Calculated properties

Crystal & Space group & Method & Highest zone-center phonon frequency of the computed cell [cm^-1] \\
\hline
HfWO$_{5}$ & Pm, No. 6 & PET-MAD-S 1.6 (machine-learned potential) & 980.9 \\